1. Ba2ZnF6 in P-3m1, +0.75% uniaxial strain along [0001]: r²SCAN avg. transverse strain εT -0.245 %
2. RbZnSbCl6 in P312: AM05 average volume per atom 31.9 Å^3/atom